Simulation summary

formula; system; theory; remark; ¹⁷O quadrupolar coupling constant C_Q [MHz]
amorphous InGaZnO4 (cooled at 3 K/ps); "O atom (bonded to 1 In, 1 Ga and 2 Zn; 2.88 Å from the defect) at an O vacancy holding two H (charge +2; as one H on metal and a hydroxyl; the missing O was bonded to 2 In, 1 Ga and 1 Zn; nearest metals Ga at 1.9 Å, Zn at 2.1 Å, In at 2.3 Å, In at 2.5 Å and Zn at 3.3 Å)"; HSE06 on r2SCAN geometries; "such values missed their lab check; a learned potential made the glass"; 1.97